Simulation summary

* Ru2Al3 (space group I4/mmm), self-supporting film (orientation (110), thickness 0.87 nm), number of atomic layers N = 4: RPBE on rescaled r2SCAN geometries (remark: this method missed its lab check on elements' work functions) work function 4.43 eV
* C5H4Et adsorbed on Ir(100), lateral cell area: 1.19 nm²: rev-vdW-DF2 work function (0.8 per nm²) 4.78 eV, mean Bader charge per adsorbate (0.8 per nm²) -0.11 e, work function (1.7 per nm²) 4.17 eV, mean Bader charge per adsorbate (1.7 per nm²) -0.22 e, work function (2.5 per nm²) 3.83 eV, mean Bader charge per adsorbate (2.5 per nm²) -0.28 e
* Mo (space group Im-3m), free-standing 1.18 nm thick (111) film, 13 atomic layers, with 5.8 N atoms/nm² adsorbed in an ordered layer on the top face: PBEsol on rescaled r2SCAN geometries (remark: this method missed its lab check on elements' work functions) work function (mean of the top and bottom faces) 4.09 eV
* initially bare CoSi2(111), ending in a Si-Co-Si trilayer, after adsorbing 12.8 O per nm², 1.10 nm² cell: rev-vdW-DF2//r2SCAN+rVV10 (remark: a rebuilt layer, which a real surface needn't reach) work function 5.17 eV, change in work function from the unmodified surface -0.13 eV
* Co (cobalt metal) (space group Fm-3m), self-supporting film (orientation (110), thickness 1.84 nm), number of atomic layers N = 15: GGA-PBEsol (remark: this method missed its lab check on elements' work functions) work function 4.50 eV
* TiSi2 (space group Cmcm), free-standing 1.51 nm diameter [001] nanowire, 45 atoms per repeat, as Ti15Si30: RPBE on rescaled r2SCAN geometries (remark: this method missed its lab check on elements' work functions) work function 4.21 eV
* TaSi2 (tantalum disilicide) (space group P6222), free-standing [10-10] nanowire (d = 0.82 nm), Ta10Si20 per period, 30 atoms in total: PBEsol on rescaled r2SCAN geometries (remark: this method missed its lab check on elements' work functions) work function 4.28 eV
* P adlayer on the Al-terminated NiAl(100) surface, lateral cell area: 1.0 nm²: rev-vdW-DF2 (remark: lies above a mixture of thinner and denser layers in rev-vdW-DF2) work function (7.0 per nm²) 5.18 eV, mean Bader charge per adsorbate (7.0 per nm²) -1.37 e, work function (8.0 per nm²) 5.29 eV, mean Bader charge per adsorbate (8.0 per nm²) -1.08 e
* TiSi (space group Pnma), free-standing 1.02 nm diameter [010] nanowire, 20 atoms per repeat, as Ti10Si10: PBEsol on rescaled r2SCAN geometries (remark: this method missed its lab check on elements' work functions) work function 3.86 eV
* initially unpassivated gold (100) surface with sulfur adsorbed to an areal density of 0.7 atoms/nm², A = 1.34 nm² per surface cell: RPBE//r2SCAN+rVV10 (remark: r2SCAN+rVV10 missed its lab check on level shifts) work function 4.93 eV, change in work function from the unmodified surface 0.08 eV
* initially unpassivated silver (111) surface with hydrogen adsorbed to an areal density of 3.5 atoms/nm², A = 0.86 nm² per surface cell: r2SCAN+rVV10 (remark: this method missed its lab check on level shifts) work function 4.58 eV, change in work function from the unmodified surface 0.08 eV
* Cu2Al3 (space group P-3m1), free-standing [0001] nanowire (d = 0.86 nm), Al12Cu8 per period, 20 atoms in total: PBEsol on rescaled r2SCAN geometries (remark: this method missed its lab check on elements' work functions) work function 4.59 eV
* WC (tungsten monocarbide) (space group P-6m2), self-supporting film (orientation (11-20), thickness 3.06 nm), number of atomic layers N = 21: r²SCAN (remark: this method missed its lab check on elements' work functions; magnetic here, unlike the bulk, perhaps spuriously) work function 4.79 eV
* an adlayer of atomic Si on Rh(100), 1.16 nm² cell: rev-vdW-DF2 work function (7.7 per nm²) 4.81 eV, mean Bader charge per adsorbate (7.7 per nm²) 0.72 e, work function (13.8 per nm²) 4.94 eV, mean Bader charge per adsorbate (13.8 per nm²) 0.50 e, work function (17.2 per nm²) 4.72 eV, mean Bader charge per adsorbate (17.2 per nm²) 0.42 e
* TiN (titanium mononitride) (space group Fm-3m), self-supporting film (orientation (100), thickness 1.06 nm), 5-atomic-layer slab, ordered H adsorption on the top side at a coverage of 5.6 × 10¹⁴ atoms/cm²: RPBE on rescaled r2SCAN geometries (remark: this method missed its lab check on elements' work functions) work function (mean of the top and bottom faces) 4.02 eV
* initially unpassivated RuAl(110) with nitrogen adsorbed to an areal density of 8.0 atoms/nm², A = 1.00 nm² per surface cell: r2SCAN+rVV10 (remark: a rebuilt layer, which a real surface needn't reach; r2SCAN+rVV10's magnetism here may be an artefact; this method missed its lab check on level shifts) work function 4.74 eV, change in work function from the unmodified surface -0.09 eV